formula; theory; result
Cl-doped Rh Σ3(111) GB (open and compact sites both substituted, 3-fold cell); r²SCAN; "excess volume 5.84 angstrom; specific grain boundary resistance 168.548 fΩ m²"
Σ3 (110) twist boundary in molybdenum with interstitial nitrogen at position 2; r2SCAN (our DFT code, on a learned potential's structure, mesh ang: 32); mean segregation energy ΔE_seg per point defect -1.31 eV
substitutional S on Si site 2 (2 Ti and 3 Si neighbors) in layer 1 of the a-Ti0.50Si0.50/Si interface (sample 13); r2SCAN (our DFT code, on VASP's structure, force limit: 0.01); "bulk-to-site segregation energy -1.56 eV; n-SBH change -0.180 eV"
O/Ru(1 ML)/Au(111); r2SCAN (our DFT code, four layers); "ΔE_ads(O, θ = 1/4 ML) -4.20 eV; O adsorption energy (θ = 1/4 → 1/2 ML) -3.42 eV"
B jump along Si(0)-Si(2+)-O in model A of the SiO2/Si(001) interface (entry 34, with Si-Si bond length 2.38 Å and Si-O-Si bond angle 142°); HSE; "ΔE_f referenced to the same atom in the Si crystal 2.67 eV; final-state energy relative to the initial state of the hop -0.470 eV; migration barrier height ΔE_m 0.19 eV"
P hopping along O-Si⁴⁺-O in amorphous SiO2, model F (around 50: Si-O-Si 126° and 130°) with charge +1; r2SCAN (VASP, relaxed, arrangements: 3); formation energy referenced to the atom in crystalline Si and the host in the same charge state -0.05 eV
atom of sulfur moving across linkage 29 (Si²⁺-O-Si⁴⁺, bond angle of 171 degrees) in model A of the interface between Si(001) and SiO2; HSE06 (VASP, on relaxed structures, arrangements: 3, test path: True); migration barrier height ΔE_m 0.68 eV
Σ5(100) twist GB of Cu with its roomy lattice site vacant; r2SCAN (VASP, on a learned potential's structure, cutoff ev: 450, mesh ang: 32); "mean segregation energy ΔE_seg per point defect -0.746 eV; γ_GB 1.085 J m⁻²"